Simulation summary

ZrO₂ (P4₂/nmc), Se substitutional on O / DD-RSH-CAM (remark: this charge state isn't settled) / distance between Se and its nearest neighbor Zr in the -3 charge state 2.54 Å / magnitude of the Se displacement from its lattice site for defect charge -3 0.37 Å / distance between Se and its nearest neighbor Zr in the -4 charge state 2.55 Å / magnitude of the Se displacement from its lattice site for defect charge -4 0.39 Å